Calculated properties

r2SCAN meta-GGA gives an O atom (bonded to 2 In and 1 Zn; 2.98 Å from the defect) at an O vacancy holding one H (charge -1; as H on metal; the missing O was bonded to 3 In and 1 Zn; nearest metals In at 1.8 Å, In at 2.2 Å, Zn at 2.2 Å, In at 2.3 Å and Zn at 3.7 Å) in non-crystalline In–Ga–Zn oxide with [In]:[Ga]:[Zn] = 2:1:2 (remark: such values missed their lab check; a learned potential made the glass; it may ionize in a larger cell; metals trap two of the electrons, and in HSE06 such forms are almost never as stable as charge +1) a ¹⁷O quadrupolar coupling constant C_Q of 4.08 MHz and a quadrupolar asymmetry parameter η_Q of 0.15.

r2SCAN on r2SCAN+rVV10 geometries gives an S atom (bonded to H and C, and to Pt of the surface) of intact adsorbed EtSH on clean (111) surface of platinum (0.94 nm⁻² coverage) a Bader atomic charge q(S) in the electronic ground state of 0.19 e, a S Bader charge (core-hole state, incl. hole charge) of -0.05 e and an increase in the adsorbate's Bader electron population with the core hole (an overestimate of the charge transfer) of 0.69.